Compound & Case & Functional & Remark & Solute-to-nearest-O distance for the B solute [Å] & Bader charge of the B solute [e] & Voronoi cell volume of the B solute [Å3] \\
\hline
interstitial B at the coincidence interface of NiAl(110) with O-terminated α-quartz SiO$_{2}$(0001) & most favorable segregation site, 1 solute per 1.74 nm², supercell with 15:8 surface cells, rotation angle 30°, in-plane strains in SiO$_{2}$ of 2.9% and 0.8% & DFT-r2SCAN & an idealized interface, with no sites tried inside the SiO2; the partner has distorted & 1.33 & 0.68 & 10.8 \\
B-segregated Ru(0001)/α-quartz SiO$_{2}$(0001) coincidence interface, O-terminated & most favorable segregation site, 1 solute per 0.82 nm², supercell with 13:4 surface cells, rotation angle 13.9°, in-plane strains in SiO$_{2}$ of -0.9% and -0.9% & DFT-r2SCAN & an idealized interface, with no sites tried inside the SiO2 & 1.36 & 1.59 & 8.9 \\